compound, system, method, remark, ¹⁷O quadrupole coupling constant (C_Q) [MHz], η_Q
a-InGaZnO4, "O atom (bonded to 1 In, 1 Ga and 1 Zn; 3.04 Å from the defect) at interstitial H (charge -1; as a hydroxyl; nearest metals Zn at 2.3 Å, Ga at 2.5 Å, Zn at 2.8 Å, Ga at 2.9 Å and Ga at 3.2 Å)", DFT-r2SCAN, "such values missed their lab check; a learned potential made the glass; it may ionize in a larger cell; metals trap two of the electrons, and in HSE06 such forms are almost never as stable as charge +1; includes a lasting rearrangement of the glass", 5.39, 0.48